DFT results

Formula	Symmetry	Theory	Result
Os2NdLaP2O2	P4mm	DFT-r2SCAN	states at Fermi level with spin-orbit coupling 0.17 per eV per atom
Mn2PtBr8	C2/m	r²SCAN+U+rVV10	field gradient Vzz (Mn) 4.15 ×10²¹ V/m²; field gradient's asymmetry (Mn) 0.54; quadrupole coupling size (Mn) 33.1 MHz; highest NQR line (Mn) 9.46 MHz